We ran HSE06+SOC on rhombohedral InYSe₂ (R3̄m) and found that its σ/τ (undoped, 900 K) is 0.011 ×10¹⁸ per Ω m s.
We ran HSE06+SOC on tetragonal PtO and found that its σ/τ (undoped, 600 K) is 0.00075 ×10¹⁸ per Ω m s and its σ/τ (undoped, 900 K) is 0.032 ×10¹⁸ per Ω m s.
We ran r2SCAN+SOC on orthorhombic BaTeS₃ (Pnma) and found that its undoped conductivity σ along lattice vector a divided by scattering time τ at 900 K is 1.1e-05 ×10¹⁸ per Ω m s, its σb/τ (undoped, 900 K) is 3.7e-05 ×10¹⁸ per Ω m s and its c-axis electrical conductivity per relaxation time σ/τ of the undoped material at 900 K is 2.2e-05 ×10¹⁸ per Ω m s.
We ran HSE06+SOC on monoclinic In₂ZnAg₂S₅ (Cm) and found that its largest principal value of the undoped σ/τ tensor at 600 K is 3.7e-05 ×10¹⁸ per Ω m s, its second-largest eigenvalue of the σ/τ tensor at zero doping and 600 K is 2.4e-05 ×10¹⁸ per Ω m s and its σ/τ (no doping, third principal direction, T = 600 K) is 2.2e-05 ×10¹⁸ per Ω m s.
We ran HSE06+SOC on CuAl3As2Se2 (P-4m2) and found that its σ/τ (undoped, 900 K) is 4.4e-05 ×10¹⁸ per Ω m s.
When tetragonal Sc₂Ca₂Si₂O (I4/mmm) is calculated with HSE06+SOC, the undoped conductivity σ along lattice vector a divided by scattering time τ at room temperature is 15 ×10¹⁸ per Ω m s, the undoped conductivity σ along lattice vector a divided by scattering time τ at 600 K is 20 ×10¹⁸ per Ω m s, the undoped conductivity σ along lattice vector a divided by scattering time τ at 900 K is 27 ×10¹⁸ per Ω m s, the c-axis electrical conductivity per relaxation time σ/τ of the undoped material at room temperature is 14 ×10¹⁸ per Ω m s, the c-axis electrical conductivity per relaxation time σ/τ of the undoped material at 600 K is 17 ×10¹⁸ per Ω m s and the c-axis electrical conductivity per relaxation time σ/τ of the undoped material at 900 K is 20 ×10¹⁸ per Ω m s.
When triclinic Mo₅Cu₄O₁₇ (P1̄) is calculated with HSE06+SOC (remark: The electrons are so heavy that they may hop rather than move in bands, which the calculation assumes), the σ/τ (no doping, third principal direction, T = 900 K) is 0.00013 ×10¹⁸ per Ω m s.
We ran HSE06+SOC on rhombohedral Bi₂Ge₂Te₅ (R3m) and found that its c-axis electrical conductivity per relaxation time σ/τ of the undoped material at room temperature is 1.1 ×10¹⁸ per Ω m s, its c-axis electrical conductivity per relaxation time σ/τ of the undoped material at 600 K is 2.0 ×10¹⁸ per Ω m s and its c-axis electrical conductivity per relaxation time σ/τ of the undoped material at 900 K is 3.1 ×10¹⁸ per Ω m s.
When Sr3BN3 (P4/mmm) is calculated with HSE06+SOC, the undoped conductivity σ along lattice vector a divided by scattering time τ at 600 K is 1.8e-05 ×10¹⁸ per Ω m s and the c-axis electrical conductivity per relaxation time σ/τ of the undoped material at 600 K is 2e-05 ×10¹⁸ per Ω m s.
When orthorhombic MgBa₂AsP (Cmc2₁) is calculated with HSE06+SOC, the undoped conductivity σ along lattice vector a divided by scattering time τ at 600 K is 1.3e-05 ×10¹⁸ per Ω m s, the σb/τ (undoped, 600 K) is 3e-06 ×10¹⁸ per Ω m s and the c-axis electrical conductivity per relaxation time σ/τ of the undoped material at 600 K is 4.3e-06 ×10¹⁸ per Ω m s.
When orthorhombic CuYO₃ (Pbcm) is calculated with r2SCAN+SOC (remark: The undoped crystal's own electrons and holes change the coefficient by 10 μV/K or more up to 10¹⁸ per cm³ at 900 K, and the second set's often at heavier doping and lower temperature too. Those values hang on the gap, and on giving electrons and holes the same relaxation time. r2SCAN usually makes a gap too narrow), the σ/τ (undoped, 600 K) is 4.4e-05 ×10¹⁸ per Ω m s.